DFT results

compound  symmetry  case  theory  remark  result
HCOO on Ru(0001) with 1.3 DMBD nm⁻² preadsorbed  -  1.59 nm² cell, dmbd: 2,3-dimethylbutadiene  rev-vdW-DF2  -  net Bader charge on the adsorbate -0.64 e; work function change on adsorption -0.08 eV; highest harmonic wavenumber of the adsorbate 2925 cm-1
a-GaZnO (Ga:Zn = 1:5)  -  Zn atom (bonded to 4 O; 3.96 Å from the defect) (the lower in coupling of 2 such) at an O vacancy (charge +2; the missing O was bonded to 1 Ga and 3 Zn; nearest metals Zn at 2.3 Å, Zn at 2.4 Å, Zn at 2.5 Å, Ga at 3.1 Å and Zn at 3.4 Å)  r²SCAN  such values missed their lab check; a learned potential made the glass; includes a lasting rearrangement of the glass  quadrupole coupling C_Q of ⁶⁷Zn 18.5 MHz; field-gradient asymmetry η 0.86
NiSi2  Fm-3m  Fe on Ni's site  PBEsol on r²SCAN geometries  not checked against measurements  solution energy (against bulk Fe and bulk Ni) -0.83 eV
rutile cell of 16 TiO₂ formula units in which 2 Al and 1 Mo occupy Ti sites  -  minimum-energy configuration among those examined, no residual stress, sp. gr. Cm, rutile parent-cell axes (a ≤ b)  r²SCAN+rVV10  this method missed its lab check; functionals disagree on whether it's polar; the cell is polar, so this may be a frozen ferroelectric's response; undoped rutile TiO2 comes out much too soft  soft-mode frequency along a 49 cm-1; soft-mode frequency along b 49 cm-1; soft-mode frequency along c 83 cm-1; soft-mode share of the ionic permittivity along a 0.15; soft-mode share of the ionic permittivity along b 0.15; soft-mode share of the ionic permittivity along c 0.18